DFT results

Formula & Space group & System & Functional & Result \\
\hline
α-cristobalite SiO2 & - & Sb dopant on a Si site (Sb_Si), 12.5% Sb & PBE & a-axis length 5.114 Å; cell length c 7.438 Å; ⟨d⟩ from the doped site to its 4 NNs 1.998 Å; volumetric strain based on volume per atom 5.827 % \\
rhombohedral ordered CdS0.6Se0.4 & R3m & - & PBE & a-axis length 4.269 Å; cell length c 52.36 Å; theoretical density 4.921 g/cc; mean nearest-neighbor separation 2.590 Å; minimum nearest-neighbour distance 2.566 Å \\